When LaYO3 in P3m1 is calculated with DFT-PBE, the lowest optical-branch frequency at the BZ center (negative for an imaginary mode) is 112.7 cm-1, the average high-frequency dielectric constant is 4.611, the polarization-averaged long-wavelength refractive index is 2.147 and the birefringence Δn (n_e − n_o) is -0.047. When wurtzite ZnTe is calculated with DFT (r2SCAN) (remark: doubtful), the lowest optical-branch frequency at the BZ center (negative for an imaginary mode) is 42.51 cm-1. We ran PET-OMAD-S (machine-learned potential) on tetragonal Ga₄NP₃ in P4̄m2, no. 115 (+2.25% shear, axes [100] and [001]) and found that its lowest optical-branch frequency at the BZ center (negative for an imaginary mode) is 80.13 cm-1. We ran DFT-PBEsol on trigonal AlBN₂ in P3m1, no. 156 (+2% biaxial (0001) strain at constant perpendicular cell length) and found that its lowest optical-branch frequency at the BZ center (negative for an imaginary mode) is 301.1 cm-1 and its average high-frequency dielectric constant is 4.976. We ran DFT-PBEsol on tetragonal ordered Zr₀.₅Ti₀.₅O₂ in P4̄m2, no. 115 and found that its lowest optical-branch frequency at the BZ center (negative for an imaginary mode) is -145.0 cm-1. When cassiterite (SnO₂) (-1.6% (001) biaxial strain) is calculated with rigid-ion Morse (force field), the lowest optical-branch frequency at the BZ center (negative for an imaginary mode) is 153.8 cm-1. We ran DFT-PBE on B4 ZnO (-1.6% (0001) biaxial strain) and found that its lowest optical-branch frequency at the BZ center (negative for an imaginary mode) is 86.44 cm-1. When hexagonal ScNbN₂Cl₂ in P6̄m2, no. 187 is calculated with MACE-MPA-0 (machine-learned potential), the lowest optical-branch frequency at the BZ center (negative for an imaginary mode) is 24.62 cm-1.